Calculated properties

Crystal & Case & Theory & Remark & Result \\
\hline
cubic GaP & Cr$_{Ga}$, charge 0, spin 3/2, about C3v symmetry, nucleus: P with 3 Ga at 2.35 Å and 1 Cr at 2.38 Å, 2.38 Å from the atom with the most spin & DD-PBE0 on HSE06 geometries & the isotropic part lacks core polarization & isotropic component of the phosphorus-31 hyperfine tensor -10.7 MHz; axial hyperfine parameter b of phosphorus-31 (with A∥ = a + 2b) 2.34 MHz \\
perovskite CaTiO3 with 1 Sc for Ti and 1 interstitial H in 8 formula units & lowest arrangement found, stress-free, space group P1, pseudocubic axes a ≤ b ≤ c, single domain at 0 K and fixed strain & r²SCAN+rVV10 with PBEsol's Born charges and ε∞ & this method missed its lab check; the cell is polar, so this may be a frozen ferroelectric's response; r2SCAN+rVV10 overestimates undoped CaTiO3's permittivity & smallest principal value of the zero-frequency dielectric tensor 55.0; median eigenvalue of the static permittivity tensor ε$_{s}$ 92.2; largest principal static dielectric constant 155 \\
clean adatom-covered Ge(111)-(2×2) surface & reaction GaCl3(g) → GaCl2* + Cl* (dissociative adsorption; GaCl2 goes to the Ge rest atom and Cl to the Ge adatom) at an adatom and the nearest rest atom (bare Ge and bare Ge), 1.66 nm² supercell & r²SCAN+rVV10 & - & difference in zero-point energy between the transition state and the adsorbed state 0.00 eV; zero-point correction to E$_{TS}$, with the separated reactants as the zero of energy 0.02 eV; zero-point correction to E$_{ads}$ before reaction 0.02 eV; ZPE(product) − ZPE(separated reactants) 0.02 eV \\
ABC-type thermal ALD of Ni$_{2}$Si (A = Ni(CH$_{2}$CHCH$_{2}$)$_{2}$, B = Si$_{2}$Cl$_{6}$, C = H$_{2}$) on the Ni-terminated δ-Ni$_{2}$Si(100) surface in the b < a < c cell setting & doses: 10 Pa for 2 s then 100 Pa for 10 s then 100 Pa for 10 s, with 5 s purges & a mean-field microkinetic model on optB88-vdW//rev-vdW-DF2 (worse than guessing on published processes) & this model missed its lab check; growth from the precursor alone may be false; the precursor already loosens a ligand as it lands; the model has no sink for the precursor's carbon, so any that stays limits growth; a dose's limit may be the assumed depth at some temperatures; near this end, growth that counts as self-limited may still rise with the dose & onset temperature of the ALD window in a scan from 50 to 400 °C 175 °C \\